Simulation summary

monoclinic rubidium potassium uranium telluride Rb3KU2Te6 [C2/m] was studied in HSE06, where its calculated least direct gap equals 1.81 eV. Within r2SCAN, monoclinic Ni-Sn compound Ni5Sn3 [C2/c] is found to have a plasma frequency of 3.66 eV, a rms Fermi velocity of 3.47 ×10⁵ m/s, a resistivity times mean free path of 13.9 ×10⁻¹⁶ Ω m², a lowest plasma frequency of 3.16 eV, a highest plasma frequency of 3.92 eV and a resistivity times mean free path along best axis of 12.7 ×10⁻¹⁶ Ω m². Mg3Pd2As2 [Pbcm] was studied in r2SCAN, where its electrons per atom (filled shells, Pd 4d) equals 9.5, its band centre from the Fermi level (filled shells, Pd 4d) equals -3.50 eV, its electrons per atom (filled shells, As 4s) equals 1.7, its band centre from the Fermi level (filled shells, As 4s) equals -11.71 eV, its electrons per atom (filled shells, As 4p) equals 4.5 and its band centre from the Fermi level (filled shells, As 4p) equals -3.80 eV. Within r2SCAN+U, cubic thallium magnesium manganese fluoride Tl4Mg3MnF12 [Im-3m] is found to have an electrons per atom (filled shells, Tl 6s) of 1.9, a band centre from the valence band top (filled shells, Tl 6s) of -2.35 eV, an electrons per atom (filled shells, Tl 6p) of 0.5, a band centre from the valence band top (filled shells, Tl 6p) of -3.94 eV, an electrons per atom (filled shells, Mn 3d) of 5.1 and a band centre from the valence band top (filled shells, Mn 3d) of -1.47 eV. monoclinic copper manganese iodide CuMn3I8 [C2/m] was studied in r2SCAN+U+rVV10, where its magnetisation equals 0.41 T and its spin polarisation at Fermi level equals 100 %. Within r2SCAN+rVV10, orthorhombic CdK2Cl3F [Immm] is found to have an electrons per atom (filled shells, F 2p) of 5.8 and a band centre from the valence band top (filled shells, F 2p) of -2.09 eV. monoclinic praseodymium magnesium palladium oxide Pr2MgPdO6 [P21/c] was studied in r2SCAN (remark: 4f levels left out), where its energy above hull equals 0.0 meV/atom and its density equals 6.92 g/cm³. hexagonal Ba-Mg-In compound Ba2Mg6In3 [P-62m] was studied in r2SCAN, where its absorption of a small sphere in water (400 to 700 nm) equals 20 μm²/μm³ and its absorption of a small sphere in water (700 to 1350 nm) equals 7.1 μm²/μm³. monoclinic potassium yttrium neptunium oxide K2Y2NpO6 [C2/m] was studied in r2SCAN, where its distance to the next valence band of its spin equals 0.07 eV. trigonal rubidium magnesium plutonium bromide RbMgPuBr6 [P-31c] was studied in r2SCAN+U, where its magnetic moment equals 0.6 μB/atom. Within r2SCAN, monoclinic sodium rhodium fluoride Na3RhF6 [P21/c] is found to have a distance to the next valence band of 0.00 eV. Within r2SCAN, hexagonal yttrium cobalt aluminum germanide Y3CoAl3Ge2 [P-62m] is found to have a bulk modulus of 97 GPa. Within r2SCAN+rVV10, tetragonal lanthanum bismuth sulfide LaBiS [I4/mmm] is found to have a formation energy of -1.7 eV/atom. rhombohedral rubidium potassium mercury fluoride Rb3K3HgF8 [R-3m] was studied in r2SCAN, where its volume equals 21 Å³/atom. Within r2SCAN, tetragonal Rh-Fe-Ga compound Rh2FeGa [P4/mmm] is found to have a site moments (Rh) of 0.59 μB and a site moments (Fe) of 3.41 μB. Within HSE06, orthorhombic ordered La2Se2.5S0.5 [Immm] is found to have a calculated least direct gap of 1.42 eV and a calculated band gap with spin-orbit coupling of 1.27 eV. Pt2InGa [Pmmn] was studied in r2SCAN, where its plasma frequency equals 6.18 eV, its rms Fermi velocity equals 10.2 ×10⁵ m/s, its resistivity times mean free path equals 14.1 ×10⁻¹⁶ Ω m², its lowest plasma frequency equals 4.72 eV, its highest plasma frequency equals 7.17 eV and its resistivity times mean free path along best axis equals 10.3 ×10⁻¹⁶ Ω m². Within r2SCAN+U+rVV10, tetragonal VCs2IBr5 [I4mm] is found to have a site moments (V) of 1.11 μB and a site moments (I) of -0.04 μB. Within r2SCAN, rhombohedral copper nickel tin sulfide Cu2NiSn3S8 [R-3m] is found to have a distance to the next valence band of its spin of 0.01 eV. VFe2Ni9 [P4/mmm] was studied in r2SCAN, where its volume equals 11 Å³/atom. jarlite-type Al6Sr7Na2F34 was studied in r2SCAN, where its gap slope with pressure equals 86.5 meV/GPa, its calculated gap slope with log volume equals -6.36 eV, its calculated least direct gap slope with log volume equals -5.98 eV and its hydrostatic bulk modulus equals 73.6 GPa. orthorhombic rubidium mercury neptunium telluride RbHgNpTe3 [Cmcm] was studied in r2SCAN+rVV10, where its electron mass (along a) equals 0.20 m_e, its electron mass (along c) equals 0.36 m_e and its electron mass (along b) equals 0.57 m_e. SrAuScTe3 [P21/m] was studied in r2SCAN+rVV10, where its bulk over shear modulus equals 2.35, its longitudinal sound speed equals 3.12 km/s, its transverse sound speed equals 1.63 km/s, its mean sound speed equals 1.82 km/s, its Debye temperature equals 177 K and its minimum lattice thermal conductivity equals 0.38 W/(m K). tetragonal Co-Rh-Ga-Al compound Co2Rh4GaAl [P4/mmm] was studied in r2SCAN, where its nearest neighbours (Co–Rh) equals 2.56 Å, its nearest neighbours (Rh–Al) equals 2.56 Å and its nearest neighbours (Rh–Ga) equals 2.58 Å.